Within DFT-PBEsol, Ti2PdAg (space group P4/mmm) is found to have a bulk elastic modulus of 148 GPa.

Within vdW-DF2, SrRuTeO6 (space group P312) (at 10 GPa) is found to have a maximum atom-resolved spin moment of 1.461 μB.

Within DFT-PBEsol, wurtzite indium arsenide (+2% uniaxial strain parallel to [11-20]) is found to have a ΔE vs. the undeformed cell of 2.168 meV atom⁻¹ and a uniaxial tensile stress (negative in compression) of 1.369 GPa.

Ag2CdSnSTe3 (space group Cm) (-2% uniaxial strain parallel to [010]) was studied in DFT-r2SCAN, where its wavenumber of the lowest-lying optical phonon at the Brillouin zone centre (negative if imaginary) equals 27.54 cm-1.

Pb2Sn2SeTe3 (space group R3m) (under biaxial strain of -0.5% in the (0001) plane) was studied in DFT-HSE06, where its computed minimum direct band gap equals 0.668 eV, its ΔE vs. the undeformed cell equals 0.334 meV atom⁻¹ and its average of the two in-plane principal stresses (tension taken as positive) equals -0.337 GPa.

Within rVV10+SOC, CsY2TlS4 (space group P-6m2) is found to have a volume of 28 A^3/atom.

Ba4SSe3 (space group R-3m) (on the lattice of Pb4SSe3) was studied in DFT-HSE06, where its computed minimum direct band gap equals 2.430 eV.

BaScGeF (space group P4/nmm) (under biaxial strain of +2% in the (110) plane) was studied in r2SCAN+D3(BJ) (remark: doubtful), where its ε(0) equals 19.

Pb2CdS3 (space group P-3m1) was studied in DFT-PBEsol (remark: doubtful), where its mean electronic dielectric constant ε∞ equals 14.38 and its direction-averaged n(0) equals 3.792.

Ca2Mg3Ag (space group R-3m) was studied in DFT-PBEsol, where its wavenumber of the lowest-lying optical phonon at the Brillouin zone centre (negative if imaginary) equals 66.01 cm-1, its ρab (phonon-limited, 300 K) equals 9.859 μΩ cm, its phonon contribution to the c-axis resistivity at 300 K equals 9.881 μΩ cm, its EPC constant λ equals 0.221 and its electron mean free path at 300 K equals 14.56 nm.

Within PET-MAD-S 1.6 (machine-learned potential), Li2ThGeSe4 (space group P2/m) is found to have a volume of 23 A^3/atom.

Within DFT-PBEsol, MgNbPt2 (space group P4/mmm) is found to have a Voigt–Reuss–Hill shear modulus of 96.40 GPa, an E_VRH of 244.9 GPa, an elastic constant C11 of 340.4 GPa, an elastic constant C12 of 75.02 GPa, an elastic constant C13 of 131.6 GPa and an elastic constant C33 of 246.2 GPa.

Within HSE06+D3, CdI2-type nickel dioxide (-1.6% uniaxial strain parallel to [1-100]) is found to have a volume of 10 A^3/atom.

VSnS3Se (space group Pm) was studied in rVV10, where its average DOS within approximately ±0.2 eV of the Fermi level equals 0.487 states/eV per atom, its spin polarization ratio near the Fermi energy equals 51.97 % and its maximum atom-resolved spin moment equals 0.794 μB.

Hf2Mo2C3 (space group I4/mmm) was studied in DFT-PBEsol (remark: without LO-TO splitting), where its maximum zone-center phonon frequency (no LO-TO splitting) equals 761 cm-1.

Ta2NbWGe2Si6 (space group I4mm) was studied in DFT-HSE06, where its computed E_gap equals 0.0 eV.